reaction RuF(NH2)(g) → RuF(g) + NH2(g) by CCSD(T)//ωB97X-D3(BJ) (remark: not checked against measurements) → 0 K bond dissociation energy 3.50 eV
tetragonal (P4mm) PbZr0.5Ti0.5O3(001) sandwiched between short-circuited Ag(001) electrodes, 17 cation planes thick, ending in PbO, ordered alloy, fcc Ag strained to fit the film, single domain by r2SCAN+rVV10 (remark: the same calculation in HSE06 missed its lab check; an interface reacted) → electron injection barrier at the electrode from which the polarization points away 1.47 eV, n-type SBH (polarization into the interface) 1.16 eV, hole barrier Φh at the interface with negative bound polarization charge 1.33 eV, p-type Schottky barrier with polarisation pointing towards the interface 1.64 eV
oxygen vacancy (V_O) close to the interface between amorphous HfO2 and amorphous InGaZnO4, 5.1 Å deep in the a-InGaZnO4 layer measured from interface 1, bonded to 2 Ga, 1 In and 1 Zn by HSE06 (remark: one site in one model; a metastable level; the glass itself may hold the carrier; this method missed its lab check; includes rebonding) → vertical transition level relative to the a-InGaZnO4 valence band maximum, q = +1 → 0 3.30 eV, reorganization energy in the final charge state, q = +1 → 0 1.08 eV, vertical transition level relative to the a-InGaZnO4 valence band maximum, q = 0 → +1 1.43 eV, reorganization energy in the final charge state, q = 0 → +1 0.79 eV, mass-weighted distortion ΔQ (+1/0) 18.7 amu^½ Å
symmetric [1-210] tilt GB on the (30-35) plane in hcp Ru by GGA-PBEsol (remark: the same calculation in r2SCAN missed its lab check) → GBE (grain boundary energy) 1.834 J/m2
N on Se's site beside N on Se's site in the same plane in free-standing monolayer 2H-WSe2 by r2SCAN+rVV10 (remark: not checked against measurements) → binding energy for neutral defects (isolated defects minus complex) 0.25 eV
the reaction Cu(dmap)* + H* → Cu* + Hdmap* on Al-terminated θ-CuAl2(001), Hdmap: 1-dimethylamino-2-propanol, dmap: 1-dimethylamino-2-propoxide by harmonic transition-state theory on RPBE//rev-vdW-DF2 (remark: the saddle is only one stage's, and another may be higher; DFT didn't follow the whole path) → log10 of the forward rate constant in s⁻¹ at 200 °C, per site at unit coverages -3.5, log10 of the forward rate constant in s⁻¹ at 300 °C, per site at unit coverages -0.5, log10 of the forward rate constant in s⁻¹ at 400 °C, per site at unit coverages 1.6
gas-phase reaction TaF4(NEt2) → TaHF4 + EtN=CHMe by transition-state theory on CCSD(T)//PBE0-D3(BJ) (remark: not checked against measurements; the saddle lies below the separated products) → log10 of the first-order rate coefficient at the high-pressure limit, in s⁻¹, at 200 °C -6.2, log10 of the first-order rate coefficient at the high-pressure limit, in s⁻¹, at 300 °C -2.7, log10 of the first-order rate coefficient at the high-pressure limit, in s⁻¹, at 400 °C -0.3
fluorinated (111)-oriented bixbyite In2O3 surface with 3.4 × 10¹⁴ bridging F atoms/cm², etch step *InF + HCl(g) → *InF-Cl + H (on 1 O) (HCl splitting its H-Cl bond), at a site with one In that starts bonded to O at 2.15, O at 2.16, O at 2.20, O at 2.25, O at 2.27 and F at 2.28 Å, 1.78 nm² cell by r2SCAN+rVV10 → calculated HOMO–LUMO gap of the thin slab before the step, including surface states 1.73 eV
single ruthenium adatom on Cu(100) whose surface layer is a quarter Pb by r2SCAN+rVV10 (remark: the adatom is metastable, as it's lower once it enters or rearranges the surface; the added element's arrangement is assumed) → distance to the closest Cu atom at the energetically most favorable site 2.39 Å, height above the topmost atom of the clean surface at the most stable adsorption site 0.91 Å, net Bader charge at the lowest-energy adsorption site -0.08 e, unsigned Hirshfeld spin moment of the adatom in its ground-state adsorption site 2.09 μB
bare C54 TiSi2(001) surface, MoF6 adsorbed, lateral cell area: 1.57 nm² by transition-state theory on r2SCAN+rVV10 (remark: not checked against measurements; a lower, reacted state exists; includes a rearrangement of the surface; the adsorbed molecule has a nearly broken bond; the slab has a lower form) → Arrhenius Ea for molecular desorption at 250 °C 4.42 eV, log10(A_des / s⁻¹) for molecular desorption at 250 °C 17.9, base-10 logarithm of the rate constant for desorption of the intact molecule in s⁻¹ at 150 °C -34.8, base-10 logarithm of the rate constant for desorption of the intact molecule in s⁻¹ at 250 °C -24.7, base-10 logarithm of the rate constant for desorption of the intact molecule in s⁻¹ at 350 °C -17.9, base-10 logarithm of the rate constant for desorption of the intact molecule in s⁻¹ at 450 °C -13.0
cobalt disilicide, close-packed ledge of type A, with a fourfold microfacet, on (111)-oriented surfaces, C1 (fluorite) structure, non-reconstructed stepped (335) surface, whole Si-Co-Si sandwich outermost, one-layer steps between 11.9 Å terraces, energetically most favourable edge in PBEsol halfway between the chemical potential limits, edge coordination down to 5 at Si, surplus of 1 Si per step period over crystal and terraces by GGA-PBEsol (remark: such dipoles came out smaller than the few measured ones) → step dipole moment per repeat unit (positive when it reduces the work function) 0.264 D
bare Mo(110), C atom (in C6H5S; bonded to H and 2 C, and to Mo of the surface; C-C 1.43 to 1.46 Å, C-surface Mo 2.23 Å; one of 2 alike) of reacted PhSH (split into C6H5S (on Mo) and H (on Mo)), coverage 0.89 per nm² by r2SCAN+rVV10 (remark: other products may be lower) → r(C-H) 1.08 Å, height above the topmost non-hydrogen atom of the adsorbate-free surface 2.3 Å